r2SCAN+rVV10 run on InAlO3 [R3m], -3% biaxial strain in the (11-20) plane finished: theoretical band gap = 2.97 eV